Calculated properties

compound & symmetry & system & method & remark & result \\
\hline
amorphous SiO$_{2}$ with 4.1 OH/nm² & - & reaction O-SiH3* + H2O → O-SiH2(OH)* + H2 (co-reactant's ligand exchange; following O-H* + SiH3(NiPr2) → O-SiH3* + HNiPr2; the grafted Si is bonded to one O of the surface), 1.45 nm² cell & transition-state theory on r2SCAN+rVV10 & this method missed its lab check on barriers; one patch of a glass that a learned potential made & common logarithm of the barrier-crossing frequency per free site, in s⁻¹, from the gas at 1 Torr and 100 °C -5.0; common logarithm of the barrier-crossing frequency per free site, in s⁻¹, from the gas at 1 Torr and 200 °C -4.1; common logarithm of the barrier-crossing frequency per free site, in s⁻¹, from the gas at 1 Torr and 300 °C -3.4; common logarithm of the barrier-crossing frequency per free site, in s⁻¹, from the gas at 1 Torr and 400 °C -3.0; log10 of the surface reaction rate constant in s⁻¹, starting from the adsorbed state, at 100 °C -2.9; log10 of the surface reaction rate constant in s⁻¹, starting from the adsorbed state, at 200 °C -0.2 \\
low-density a-InGaZnO$_{4}$ (ρ = 4.75 g/cm³) & - & O atom (bonded to 2 In and 1 Ga; 3.25 Å from the defect) at an O vacancy (charge 0; the missing O was bonded to 1 In and 2 Zn; nearest metals In at 2.0 Å, Zn at 2.2 Å, Zn at 2.6 Å, Ga at 3.1 Å and Ga at 3.3 Å) & HSE06 on r2SCAN geometries & such values missed their lab check; a learned potential made the glass; includes a lasting rearrangement of the glass; the sign means little, as η is near 1 & ¹⁷O quadrupolar coupling constant C_Q 3.75 MHz \\
titanium disilicide (TiSi$_{2}$) & Fddd, no. 70 & gallium dopant on a silicon site (Ga$_\text{Si}$) & RPBE on r2SCAN geometries & not checked against measurements & E$_{sol}$(Ga), μ_Ga = E$_{bulk}$(Ga), μ_Si = E$_{bulk}$(Si) 0.52 eV \\
monoclinic HfO$_{2}$(001) after amination, with bridge-bonded NH$_{2}$ at 3.8 nm⁻² and bridge-bonded OH at 3.8 nm⁻² & - & surface Hf atom (bonded to 6 O, and to O of the adsorbate; 1.6 Å below the adsorbate-free surface's top heavy atom) beside reacted acetylacetone (enol) (split into C5H7O2 (on Hf) and H (on N)), coverage 0.95 per nm² & r2SCAN ΔSCF on r2SCAN+rVV10 geometries & its lab check passed, but had no case like this; the surface is metastable, as it has a lower form; other products may be lower; less sure for a transition metal in a compound & hafnium 4f7/2 core-electron binding energy shift (ΔCEBE) from the same level in the substrate 0.08 eV; ΔBE_initial(Hf 4f7/2) vs. substrate peak -0.03 eV; final-state relaxation term in BE(Hf 4f7/2) − BE(substrate Hf 4f7/2) 0.11 eV \\